DFT results

tetragonal Cs2TaBr4I2 (I4/mmm, no. 139) / DFT-r2SCAN / formation energy -1.5 eV per atom
rhombohedral CsNaHgBi (R3m, no. 160) / DFT-r2SCAN / formation energy -0.3 eV per atom
rhombohedral Ti2GaC (R3m, no. 160) / DFT-HSE06 / formation energy -0.9 eV per atom
hexagonal Zr4GaSiC2 (P-6m2, no. 187) / DFT-PBEsol / formation energy -0.8 eV per atom
monoclinic HfSnS4 (C2/m, no. 12) / DFT (LDA) / formation energy -1.2 eV per atom
monoclinic As2SeOBr2 (Pm, no. 6) / r²SCAN+rVV10 / formation energy -0.6 eV per atom
rhombohedral SnSe2 (R-3m, no. 166) / r²SCAN+rVV10 / formation energy -0.4 eV per atom [experiment: SnSe2 (P-3m1): formation enthalpy = -121.34 kJ/mol]
orthorhombic TaPt3 (Pmmn, no. 59) / DFT (LDA) (remark: doubtful: it includes the strain energy of another functional's geometry) / formation energy -0.7 eV per atom
tetragonal GaAl4N2P3 (I-4m2, no. 119) / DFT-PBEsol / formation energy -0.7 eV per atom
rhombohedral HfW2C2 (R-3m, no. 166) / MS-PBEl (remark: doubtful: it includes the strain energy of another functional's geometry) / formation energy -0.4 eV per atom
orthorhombic La4Au3Ga (Pmm2, no. 25) / r²SCAN+SOC / formation energy -0.8 eV per atom
trigonal GeSn4S7Se3 (P3m1, no. 156) / SOGGA (remark: doubtful: it includes the strain energy of another functional's geometry) / formation energy -0.4 eV per atom
BaCaY4O8 (F-43m) / DFT-r2SCAN / formation energy -3.6 eV per atom
Co3Zn2Sn (P-3m1) / DFT-r2SCAN / formation energy 0.1 eV per atom
monoclinic MgCd2Te3 (Cc, no. 9) / DFT-r2SCAN / formation energy -0.7 eV per atom
monoclinic HfZr2TaTe8 (C2/m, no. 12) / MS-B86bl (remark: doubtful: it includes the strain energy of another functional's geometry) / formation energy -0.7 eV per atom
trigonal Ba2PbS3 (P-3m1, no. 164) / r²SCAN+D3(BJ) (remark: doubtful: it includes the strain energy of another functional's geometry) / formation energy -1.9 eV per atom
cubic ScIrCoGe (F-43m, no. 216) / DFT-HSE06 (remark: doubtful: it includes the strain energy of another functional's geometry) / formation energy -0.8 eV per atom
rhombohedral Y2MnZrS6 (R3, no. 146) / DFT-HSE06 / formation energy -1.9 eV per atom
tetragonal Zn2PbTe4 (I-42m, no. 121) / PET-OMAD-S (machine-learned potential) / formation energy -0.2 eV per atom
PtZn7Ni (Fmm2) / MACE-MPA-0 (machine-learned potential) / formation energy -0.2 eV per atom
monoclinic Ga2AlP3 (Cm, no. 8) / DFT-r2SCAN / formation energy -0.6 eV per atom
tetragonal Cs2NiBr5 (P4/mmm, no. 123) / WC (remark: doubtful: it includes the strain energy of another functional's geometry) / formation energy -1.2 eV per atom
tetragonal Fe2MnPdNi4 (P4/mmm, no. 123) / SevenNet-0 (machine-learned potential) / formation energy 0.0 eV per atom
MnSiN2 (P63/mmc) / DFT-r2SCAN (remark: not the ground state) / formation energy -0.3 eV per atom
trigonal Pt3AgCu4In4 (P3m1, no. 156) / AM05 (remark: doubtful: it includes the strain energy of another functional's geometry) / formation energy -0.1 eV per atom
trigonal Li2WF6 (P-31c, no. 163) / DFT-PBEsol / formation energy -2.5 eV per atom
orthorhombic RuPtCu2Al2 (Fmm2, no. 42) / PET-OMat-S (machine-learned potential) / formation energy -0.1 eV per atom
tetragonal BaMnAs (P4/nmm, no. 129) / SevenNet-0 (machine-learned potential) (remark: doubtful: it relaxed to a cell whose proportions differ from the given one's by over 8%) / formation energy -0.6 eV per atom
tetragonal Ti5Pt4Au (P4/mmm, no. 123) / PET-OMat-S (machine-learned potential) / formation energy -0.8 eV per atom
FeCo3Ni4 (Immm) / vdW-DF2 (remark: doubtful: it includes the strain energy of another functional's geometry) / formation energy 0.0 eV per atom
monoclinic Ag3Rh3Co6Al4 (Cm, no. 8) / DFT (LDA) (remark: doubtful: it includes the strain energy of another functional's geometry) / formation energy -0.2 eV per atom